## RP-type layered perovskite Ca2HfO4, Pbca (No. 61), (001) film strained biaxially by +2%
DFT (PBEsol) results
remark: not checked against measurements
wavenumber of the lowest-lying optic mode at the Brillouin-zone centre (28-atom cell, no LO–TO splitting): 64 1/cm
maximum optical phonon frequency at Γ (28-atom cell, LO–TO splitting neglected): 716 1/cm

## dissociation of adsorbed CH2CHCHC into adsorbed CHCHCHC and H on Ir(211)
r2SCAN+rVV10//rev-vdW-DF2 results
remark: not checked against measurements
surface reaction energy ΔE, each adsorbate in its own cell: -0.42 eV